| Crystal | Case | Functional | Remark | Energy relative to AbC AbC stacking [meV per unit cell] | Interlayer spacing between the facing atomic planes [Å] |
|---|---|---|---|---|---|
| a parallel bilayer of SnSe2 midway between AbC AbC and AbC BcA stacking | sites lettered from the bottom, anions in capitals | optB86b-vdW | not checked against measurements; sensitive to the choice of valence shells | 35.79 | 3.132 |